Calculated properties

DFT (PBEsol) run on PbRuO3 (I4/mcm) finished: density ρ = 9.808 g/cc, mean NN distance = 2.094 angstrom, lattice constant a = 5.506 angstrom, cell length c = 7.958 angstrom, mean distance between the lead site and the 12 closest atoms = 2.784 angstrom
DFT (PBE) run on NiCuAl2 (P4/mmm), (001) biaxial strain, ε = +4.5% finished: N(E) within ~0.2 eV of EF = 0.273 states/eV per atom, ⟨vF⟩ = 8.695 10⁵ m/s, strain energy = 20.45 meV atom⁻¹, mean biaxial stress (tension positive) = 6.069 GPa
DFT-LDA run on zinc blende ZnO, [001]–[110] shear strain: +3.6% finished: hole effective mass (harmonic mean over directions) = 0.389 m0, strain energy = 3.017 meV atom⁻¹, shear stress component = 2.326 GPa [experimental value: unstrained ZnO (wurtzite, P63mc): hole mass 0.59 m_e]
SevenNet-0 (machine-learned potential) run on Co3Cu4Pt (P3m1) finished: volume = 12 Å³ per atom